PBEsol+DMFT run on V2Mn3Si (R-3m) finished: largest paramagnetic-state d-shell local moment at long times = 1.071 μB, maximum instantaneous local moment of a d shell = 2.258 μB, quasiparticle mass enhancement factor m*/m_b = 2.159
PBEsol+DMFT run on NiCu2Al4 (I4/mmm) finished: largest paramagnetic-state d-shell local moment at long times = 0.021 μB, maximum instantaneous local moment of a d shell = 0.925 μB, quasiparticle mass enhancement factor m*/m_b = 1.036
PBEsol+DMFT run on Ni4GaAs3 (P-6m2, hexagonal) finished: largest paramagnetic-state d-shell local moment at long times = 0.049 μB, maximum instantaneous local moment of a d shell = 1.007 μB, quasiparticle mass enhancement factor m*/m_b = 1.210
PBEsol+DMFT run on SrMn2Cl6 (P-31m, trigonal) finished: largest paramagnetic-state d-shell local moment at long times = 4.873 μB, maximum instantaneous local moment of a d shell = 4.886 μB